r2SCAN gives hexagonal Zr<sub>3</sub>V<sub>2</sub>GaAl<sub>3</sub> in #193 a largest atomic moment of 1.91 μB, a magnetisation of 0.00 T, a size of the spin polarisation at Fermi level of 0.0 % and a lead of parallel spins over the best other order of -92 meV per magnetic atom.